DFT results

GGA-PBEsol gives the (10-10) surface of In2PSb (P-3m1) (6.9 Å film) a surface energy σ of 0.51 J m-2.
DFT-LDA gives the (110) surface of SrN (C2/m) (9.0 Å film) (remark: doubtful: it includes the strain energy of another functional's geometry) a surface energy σ of 0.87 J m-2.
r²SCAN gives the (1 1 0) surface plane of Se4 Ti5 (I4/m) (film thickness 6.8 Å) a surface energy σ of 0.55 J m-2.
HSE03 gives the (10-10) surface of LaScNi2Sn2 (P-3m1) (11.5 Å film) (remark: doubtful: it includes the strain energy of another functional's geometry) a surface energy σ of 1.62 J m-2.
HSE12 gives the (101̄0) surface plane of Ge1 Ta1 W1 (P6̄2m) (film thickness 18.3 Å) (remark: doubtful: it includes the strain energy of another functional's geometry) a surface energy σ of 2.75 J m-2.
GGA-PBEsol predicts that the (0 1 0) surface plane of Al1 Ca2 Si1 (Amm2) (film thickness 19.9 Å) has a surface energy σ of 0.97 J m-2.
HSE predicts that the (101) surface of Hf5Ru4Co (P4/mmm) (9.4 Å film) (remark: doubtful: it includes the strain energy of another functional's geometry) has a surface energy σ of 2.76 J m-2.
r2SCAN+SOC predicts that the (1 0 1) surface plane of Ir2 Ru1 W3 (P4/mmm) (film thickness 8.0 Å) has a surface energy σ of 3.37 J m-2.
r²SCAN gives the (010) surface of BaSr2RhO5 (Immm) (8.9 Å film) a surface energy σ of 1.51 J m-2.
r²SCAN gives the (1 0 0) surface plane of Hf2 Mo1 Si2 (P4/mbm) (film thickness 9.9 Å) a surface energy σ of 2.71 J m-2.
rev-vdW-DF2 predicts that the (1 1 0) surface plane of B2 CaHg (film thickness 10.5 Å) has a surface energy σ of 0.72 J m-2.
GGA-PBEsol predicts that the (10-10) surface of Hf6PtTe2 (P-62m) (19.8 Å film) has a surface energy σ of 1.41 J m-2.
r2SCAN+SOC gives the (1 0 0) surface plane of Ag1 Nb1 Rb2 S4 (Fddd) (film thickness 5.8 Å) (remark: doubtful: it includes the strain energy of another functional's geometry) a surface energy σ of 0.95 J m-2.
GGA-PBEsol predicts that the (1 0 0) surface plane of Ag4 In2 Zn1 (C2/m) (film thickness 17.4 Å) has a surface energy σ of 0.81 J m-2.
GGA-PBEsol gives the (110) surface of LiI (Fm-3m) (10.5 Å film) a surface energy σ of 0.24 J m-2.
HSE gives the (112̄0) surface plane of Al3 As4 Ga2 P1 (R3m) (film thickness 8.0 Å) a surface energy σ of 0.77 J m-2.